Formula	Symmetry	System	Method	Remark	Result
cubic HgRu3B	Pm-3m, cubic	-	DFT (PBE)	-	density of states within about 0.4 eV of the Fermi level 1.118 states/eV per atom; spin polarisation near the Fermi level -15.48 %; largest spin moment on one atom 0.545 μB
tau-Ni23B6	-	Pd at the Ni position (next to 4 Ni), 1/23 substitution	DFT (PBE)	doubtful	density of states within about 0.4 eV of the Fermi level 1.044 states/eV per atom; spin polarisation near the Fermi level -13.10 %; net spin moment of the cell 1.987 μB
trigonal MoTiN2	P3m1, trigonal	In at the Mo position (site 2 of 2), 1/8 substitution	DFT (PBEsol)	-	density of states within about 0.4 eV of the Fermi level 0.503 states/eV per atom
WTaO4	P-421m	neutral O vacancy (next to 2 Ta and 1 W), 24-atom cell	SCAN	-	density of states within about 0.4 eV of the Fermi level 0.358 states/eV per atom
Sc8Al7Au	I4/mmm	close pair	r2SCAN meta-GGA	-	density of states within about 0.4 eV of the Fermi level 0.529 states/eV per atom
elemental silicon-II	-	substitutional In, 2.08% In doping	GFN1-xTB (tight binding)	-	density of states within about 0.4 eV of the Fermi level 0.520 states/eV per atom
Zr2CSn MAX phase	-	-	r2SCAN meta-GGA	-	density of states within about 0.4 eV of the Fermi level 0.357 states/eV per atom
tetragonal Ni4LuP2	P42/mnm, tetragonal	-	r2SCAN meta-GGA	-	density of states within about 0.4 eV of the Fermi level 0.648 states/eV per atom
trigonal PbSi5Ge6	P3m1, trigonal	-	DFT (PBEsol)	-	density of states within about 0.4 eV of the Fermi level 0.119 states/eV per atom
tetragonal ordered Mg0.5Zn0.5Ag3	P4/mmm, tetragonal	-	r2SCAN meta-GGA	-	density of states within about 0.4 eV of the Fermi level 0.270 states/eV per atom
Al3Sn	I4/mmm	neutral Al vacancy (site 1 of 2), 32-atom cell	r2SCAN meta-GGA	-	density of states within about 0.4 eV of the Fermi level 0.449 states/eV per atom
Sn2Si4C3Ge3	Cm	-	r2SCAN meta-GGA	-	density of states within about 0.4 eV of the Fermi level 0.183 states/eV per atom
trigonal ordered Sn0.125Ge0.75Si0.125	P3m1, trigonal	-	r2SCAN meta-GGA	-	density of states within about 0.4 eV of the Fermi level 0.057 states/eV per atom
AlBSb2	R3m	neutral B-on-Al antisite, 28-atom cell	r2SCAN meta-GGA	-	density of states within about 0.4 eV of the Fermi level 0.033 states/eV per atom
fluorite-type platinum dialuminide	Fm-3m, cubic	Sn at the Al position, 1/16 substitution	DFT (PBE)	-	density of states within about 0.4 eV of the Fermi level 0.379 states/eV per atom
CrB-type CaSi	Cmcm	Ga substituting for Si, 6.25% Ga	DFT (PBEsol)	-	density of states within about 0.4 eV of the Fermi level 0.415 states/eV per atom
trigonal Al5Ag2Co	P-3m1, trigonal	Zn at the Al position (next to 3 Ag and 9 Al), 1/20 substitution	DFT (PBE)	-	density of states within about 0.4 eV of the Fermi level 0.452 states/eV per atom; spin polarisation near the Fermi level -10.73 %; net spin moment of the cell 2.479 μB; largest spin moment on one atom 0.660 μB
tetragonal gallium bismide (GaBi)	P4/nmm, tetragonal	Cd at the Ga position, 25% Cd doping	DFT (PBE)	-	density of states within about 0.4 eV of the Fermi level 0.467 states/eV per atom
orthorhombic NiCoAs2 (001)	Pnnm, orthorhombic	5.4 Å slab	DFT (PBEsol)	-	density of states within about 0.4 eV of the Fermi level 0.822 states/eV per atom
pyrite copper disulphide	-	Cl at the S position, 1/16 substitution	MS2	-	density of states within about 0.4 eV of the Fermi level 0.488 states/eV per atom
hexagonal GaCu3	P63/mmc, hexagonal	neutral H at an interstitial site, 24 atoms/cell	DFT (PBE)	doubtful	density of states within about 0.4 eV of the Fermi level 0.262 states/eV per atom
tetragonal Zr2CuSb3	P-4m2, tetragonal	Si at the Sb position (5-fold site), 16.7% Si doping	SCAN	-	density of states within about 0.4 eV of the Fermi level 0.526 states/eV per atom
trigonal Pb2Ag5O6	P-31m, trigonal	Ga at the Pb position, 1/4 substitution	r²SCAN+SOC	-	density of states within about 0.4 eV of the Fermi level 0.062 states/eV per atom
AlMo3C2N2	P-3m1	O substituting for N, 12.5% O	DFT (PBEsol)	-	density of states within about 0.4 eV of the Fermi level 0.251 states/eV per atom
monoclinic Ni2MoHfSi8	P2/m, monoclinic	-	DFT (PBE)	-	density of states within about 0.4 eV of the Fermi level 0.394 states/eV per atom
CuPt-ordered GaAs0.5Sb0.5	R3m, rhombohedral	Sn at the Sb position, 1/7 substitution	DFT (PBE)	-	density of states within about 0.4 eV of the Fermi level 0.124 states/eV per atom
monoclinic ordered W0.4Mo0.6	C2/m, monoclinic	neutral Mo vacancy (site 2 of 2), 25 atoms/cell	r2SCAN meta-GGA	-	density of states within about 0.4 eV of the Fermi level 0.531 states/eV per atom
cubic Co20Ti3B6	Fm-3m, cubic	-	AM05	-	density of states within about 0.4 eV of the Fermi level 1.132 states/eV per atom; spin polarisation near the Fermi level -41.41 %; largest spin moment on one atom 1.018 μB
cubic columbium (Nb)	Im-3m, cubic	-	DFT (PBEsol)	doubtful	density of states within about 0.4 eV of the Fermi level 1.350 states/eV per atom
WN	P63/mmc	-	DFT (PBEsol)	-	density of states within about 0.4 eV of the Fermi level 0.344 states/eV per atom
orthorhombic Al6Cu3IrRu4	Amm2, orthorhombic	-	r2SCAN meta-GGA	-	density of states within about 0.4 eV of the Fermi level 0.450 states/eV per atom
orthorhombic TaNb2VO8	Cmm2, orthorhombic	-	DFT (PBEsol)	-	density of states within about 0.4 eV of the Fermi level 0.475 states/eV per atom; spin polarisation near the Fermi level 27.39 %; largest spin moment on one atom 1.553 μB